DFT results

| Compound | Case | Theory | Remark | e²qQ/h for ⁶⁹Ga [MHz] | ∫(ρ↑ − ρ↓) dV over the atom's Voronoi cell [electrons] |
|---|---|---|---|---|---|
| hexagonal GaN | P_{N}-F_{N} pair, charge +1, spin 1/2, about C1 symmetry, nucleus: Ga with 3 N at 1.94 Å and 1 P at 2.25 Å, 3.6 Å from the atom with the most spin | r²SCAN on HSE06 geometries | this charge is never the stable one | 4.67 | 0.009 |